Calculated properties

When nitrogen vacancy near the interface of silicon (111) with Si₃N₄ (0.8 Å deep in amorphous Si₃N₄ measured from interface 1, site bonded to 3 Si atoms, Fermi level at the VBM of Si, N₂ molecules as reservoir) is calculated with HISS (remark: one site in one model; not checked against measurements), the formation energy (charge +1) is 2.51 eV, the formation energy (charge 0) is 4.19 eV and the formation energy (charge -1) is 5.39 eV.
When a complex of carbon on the silicon site and a substitutional aluminum impurity at the silicon site in 3C-CSi (3C polytype, charge -1, Cs symmetry, local vibrational mode: the 2nd highest of 4, mostly of atoms other than the defect's C, in a phonon gap) is calculated with HSE06 at r2SCAN's lattice (remark: its lab check passed, but had no case like this), the harmonic wavenumber is 721 cm-1.
When the band of the C-C stretch of CH bonded to two C and Ru (mixed with the bend of CH bonded to two C and Ru; the highest in wavenumber of 4 such; 2 modes per cell) at the reacting site after the step aniline → NHPh* + H* (aniline dissociates at a bond to H) on pristine Ru(0001) (lateral cell size 1.0 nm²) is calculated with rev-vdW-DF2 (remark: not checked against measurements; the product may have lower forms), the infrared intensity (per cell, field normal to the surface) is 1.2 km/mol.
When polar Pca2₁ HfO₂ containing Sc on 6.25% of cation sites together with compensating O-site vacancies on 1.56% of O sites (in-plane cell vectors of the polar phase's (001) plane scaled by -1% biaxial strain, own orientation of lowest energy, one special quasi-random Hf₃₀Sc₂O₆₃ cell) is calculated with DFT-PBEsol (remark: not checked against measurements), the shortest edge of the pseudocubic cell is 4.967 Å, the middle edge of the pseudocubic cell is 5.087 Å and the longest edge of the pseudocubic cell is 5.169 Å.
When an O atom (bonded to 4 In at 2.07 to 2.38 Å) in amorphous InGaO_x (In/Ga = 3/1) (sample 7, generated by quenching, no defect introduced) is calculated with LAK on r2SCAN geometries (remark: such values missed their lab check; a learned potential made the glass), the quadrupole coupling C_Q of ¹⁷O is -3.66 MHz.
When wurtzite Al0.67Sc0.33N with Ca on 4.17% of the cation sites and Hf on 4.17% of the cation sites (stress-free, one quasi-random Al28Sc16Hf2Ca2N48 cell) is calculated with DFT-r2SCAN, the longitudinal sound speed along c at open circuit is 8.11 km/s.
We ran DFT-HSE06 on a complex of a vacant aluminum site and a substitutional calcium impurity at the aluminum site in α-Al₂O₃ in R3̄c (charge -3, spin 1/2, about C1 symmetry, nucleus: Al with 6 O at 1.83 to 1.98 Å, 1.83 Å from the atom with the most spin) (remark: the isotropic part lacks core polarization) and found that its principal ²⁷Al hyperfine value (smallest in size) is -25.0 MHz, its principal ²⁷Al hyperfine value (middle in size) is -27.4 MHz and its principal ²⁷Al hyperfine value (largest in size) is -27.9 MHz.
We ran HSE06//r2SCAN+rVV10 on an isolated Pd adatom on the fully condensed, siloxane-capped α-quartz SiO₂(0001) surface (remark: the same calculation in r2SCAN+rVV10 missed its lab check on barriers) and found that its hopping diffusion barrier in the easiest direction is 0.036 eV.
When V2AlC in P63/mmc (MAX-phase structure, in shear on (0001) along [1-100], other stresses relaxed) is calculated with RPBE, the true shear stress (at 1.4% shear strain) is 2.01 GPa, the true shear stress (at 3.5% shear strain) is 4.93 GPa, the true shear stress (at 7% shear strain) is 9.24 GPa, the true shear stress (at 8.8% shear strain) is 10.9 GPa, the true shear stress (at 10.5% shear strain) is 12.1 GPa and the true shear stress (at 11.8% shear strain) is 12.5 GPa.
When the Mg-containing symmetric tilt CSL boundary Σ13 (510)[001] in fcc-Cu (segregant areal density 1.02 nm^-2) is calculated with RPBE (remark: the same calculation in r2SCAN missed its lab check), the segregation energy from its most stable site in bulk Cu (negative if bound) (most stable site) is -0.88 eV.
When W diffusion along the Σ11 (113)[1-10] symmetric tilt grain boundary in bcc Mo is calculated with RPBE (remark: the same calculation in r2SCAN missed its lab check), the segregation energy from its most stable site in bulk Mo (negative if bound) is 0.01 eV.
We ran HSE06 on r2SCAN+rVV10 geometries on Ca,Nb-codoped polar orthorhombic HfO₂ (Pca2₁) with 6.25% Ca and 12.5% Nb on the cation sites (zero pressure, single Hf₂₆Nb₄Ca₂O₆₄ SQS realization, lowest switching path found with all atoms free to move independently, 32 f.u.) (remark: not checked against measurements) and found that its switching barrier is 39.4 meV per formula unit.
We ran B3LYP-D4/C-PCM with no outer waters on the aqueous [Pt(C₃H₃O₄)(H₂O)₃]⁺ ion (square planar, singlet, ligand bound by 1 carboxyl O, protonated at carboxyl O; ligand, in any protonation state: malonate) and found that its bond length from Pt to the ligand's carboxyl O is 2.004 Å, its shortest bond length from Pt to water is 2.035 Å and its longest bond length from Pt to water is 2.066 Å.
We ran r2SCAN+rVV10 on a ferroelectric o-phase (Pca21) Hf₀.₅Zr₀.₅O₂ (001) layer between two grounded Ti-terminated TiN (111) contacts (8 cation planes thick, ordered alloy, rock-salt TiN strained to fit the film, abrupt single-domain model, polarization counted from cubic fluorite, with La in place of all the outermost cations and 1/2 O removed for each outermost cation at its top interface, polarized away from the top interface) (remark: not checked against measurements; the film became distorted at an interface) and found that its out-of-plane polarization in the film's middle as a share of the bulk's is 75 %.
We ran rev-vdW-DF2 on SiH₂Cl₂/Mo₃Si(110) (Si termination, N(CH₃)₂ precoverage 3.7 nm⁻²) (simulation cell of 1.35 nm² in the surface plane) (remark: this method missed its lab check on clean surfaces; the layer rearranges into a higher form than its reference, and a lower one may exist; an adsorbed state may be short-lived; the search may have missed a lower arrangement of the layer) and found that its change in adsorption energy from the clean surface (positive if weaker) is 0.36 eV.
We ran rev-vdW-DF2 on an ordered monolayer of the carboxylic acid C19H38O2 (R-COOH → RCOO* + ½ H2, R = octadecyl) on clean aluminum (111) surface (4.15 molecules per square nanometre, with 2 in the computational cell) (remark: this kind of calculation missed its lab check; such tilts were far too large) and found that its mean tilt of the tails from the surface normal is 44 degrees.